Calculated properties

At the rev-vdW-DF2 level, fcc Ag(0 0 1) surface (6.1 Å thin film) (remark: doubtful: it includes the strain energy of another functional's geometry) shows a surface energy of 1.08 J/m². Experimentally, Ag (Fm-3m) has a mean surface energy of 1.13 J/m².
At the PET-OMat-S (machine-learned potential) level, trigonal CdSnMoO$_{6}$(11$\bar{2}$0) surface (space group P312) (5.3 Å thin film) shows a surface energy of 0.75 J/m².